Crystal  Case  Method  Remark  Result
bare Cu(111) surface  N atom (bonded to H, and to 3 Cu of the surface) of intact adsorbed NH, coverage 1.14 per nm²  r²SCAN+rVV10  -  r(N-H) 1.01 Å; N(adsorbate)-Cu(surface) bond distance 1.88 Å; height along the surface normal, measured from the adsorbate-free slab's topmost heavy atom 1.2 Å
α-cristobalite SiO₂ (101) with silanol number αOH = 4.9 nm⁻² (single silanols)  N atom (in C6H19HfN4; bonded to 2 H and N, and to Si of the surface) of the adsorbed product of the step O-Hf(NEtMe)3* + N2H4 → O-Hf(NEtMe)2(NHNH2)* + HNEtMe (earlier: Hf(NEtMe)4 binds at O-H and loses NEtMe as HNEtMe), coverage 0.61 per nm²  r²SCAN+rVV10  the product may have lower forms  r(N-H) 1.02 Å; d_N-N 1.44 Å; N(adsorbate)-Si(surface) bond distance 2.10 Å; height along the surface normal, measured from the adsorbate-free slab's topmost heavy atom 0.5 Å
Si(100)-(2×1), with one NH2 and one H on each dimer, and every NH2 on the same side of the row  surface N atom (bonded to 2 H and Si, and to Mo of the adsorbate; 0.1 Å above the adsorbate-free surface's top heavy atom; one of 2 alike) beside reacted MoO2Cl2 (split into Cl2MoO (on N) and O (on Si)), coverage 0.85 per nm²  r²SCAN+rVV10  other products may be lower  r(N-H) 1.02 Å; r(N-Si) 1.80 Å; surface–adsorbate N–Mo bond length 2.36 Å
NH₂/NH-terminated β-Si₃N₄(0001) with 6.0 NH₂ nm⁻² and 6.0 NH nm⁻²  surface N atom (bonded to 2 H, and to O of the adsorbate; 1.1 Å above the adsorbate-free surface's top heavy atom) beside reacted O3 (split into O2 (on Si) and H2NO (with NH2 from the slab, with no bond to the surface)), coverage 0.67 per nm²  r²SCAN+rVV10  other products may be lower  r(N-H) 1.02 Å; surface–adsorbate N–O bond length 1.26 Å
H-covered Ru(0001) (θ = 1 ML, fcc sites)  N atom (bonded to H, 2 C and Zr) of intact adsorbed Zr(NMe2)4, coverage 0.99 per nm²  r²SCAN+rVV10  partly dissociated, with a bond stretched by over 18%; a bond of the surface opens  r(N-H) 1.03 Å; r(N-C) 1.47 Å; r(N-Zr) 2.56 Å; height along the surface normal, measured from the adsorbate-free slab's topmost heavy atom 3.3 Å
bare Mo(110)  N atom (bonded to H and 2 C, and to Mo of the surface) of intact adsorbed imidazole, coverage 0.89 per nm²  r²SCAN+rVV10  -  r(N-H) 1.02 Å; smallest bonded N–C distance 1.48 Å; longest N–C bond length 1.50 Å; N(adsorbate)-Mo(surface) bond distance 2.20 Å; height along the surface normal, measured from the adsorbate-free slab's topmost heavy atom 2.1 Å
(10-10) surface of AlN with one NH₂ group bound to each outermost aluminum atom and one hydrogen atom to each outermost nitrogen atom  surface N atom (bonded to H and Al, and to Mo of the adsorbate; level with the adsorbate-free surface's top heavy atom) beside the adsorbed product of the step N-H* + MoO2Cl2 → N-MoO2Cl* + HCl, coverage 1.08 per nm²  r²SCAN+rVV10  the product may have lower forms  r(N-H) 1.02 Å; r(N-Al) 1.84 Å; surface–adsorbate N–Mo bond length 1.93 Å
gaseous 1,3-diisopropyltriazene (Htriaz)  N atom (bonded to H, N and C), isolated molecule  r²SCAN+rVV10  -  r(N-H) 1.02 Å; d_N-N 1.34 Å; r(N-C) 1.46 Å
bare RuAl(110)  N atom (bonded to H and 2 C, and to Ru of the surface) of intact adsorbed HNMe2, coverage 1.00 per nm²  r²SCAN+rVV10  -  r(N-H) 1.02 Å; r(N-C) 1.48 Å; N(adsorbate)-Ru(surface) bond distance 2.25 Å; height along the surface normal, measured from the adsorbate-free slab's topmost heavy atom 2.4 Å
(10-10) surface of GaN with one NH₂ group bound to each outermost gallium atom and one hydrogen atom to each outermost nitrogen atom  surface N atom (bonded to H and Ga, and to Si of the adsorbate; accepting an H bond from N, donating an H bond to N; 0.1 Å above the adsorbate-free surface's top heavy atom) beside the adsorbed product of the step N-H* + SiMe3(NMe2) → N-SiMe3* + HNMe2, coverage 1.01 per nm²  r²SCAN+rVV10  the product may have lower forms  r(N-H) 1.02 Å; r(N-Ga) 1.89 Å; surface–adsorbate N–Si bond length 1.74 Å; hydrogen-bond distance to the H of the donor N–H group 2.34 Å; hydrogen-bond distance from the donated H to the N acceptor 2.39 Å
hydroxylated monoclinic HfO2(-111), with 2.3 terminal OH and 2.3 bridging OH per nm²  N atom (bonded to 2 H and N; accepting an H bond from O, donating an H bond to O) of intact adsorbed N2H4, coverage 0.76 per nm²  r²SCAN+rVV10  -  r(N-H) 1.02 Å; d_N-N 1.44 Å; hydrogen-bond distance to the H of the donor O–H group 2.21 Å; hydrogen-bond distance from the donated H to the O acceptor 2.26 Å; height along the surface normal, measured from the adsorbate-free slab's topmost heavy atom 1.3 Å
α-Al₂O₃(0001) after fluorination, with 15.3 F atoms/nm² in bridge sites  N atom (in NH; bonded to H, and to F and 2 Al of the surface) of reacted NH (turned into FHN (with F from the slab, on Al)), coverage 0.73 per nm²  r²SCAN+rVV10  other products may be lower  r(N-H) 1.02 Å; N(adsorbate)-F(surface) bond distance 1.42 Å; shortest adsorbate–surface N–Al distance 1.89 Å; longest N–Al bond length to the surface 1.98 Å; height along the surface normal, measured from the adsorbate-free slab's topmost heavy atom 0.2 Å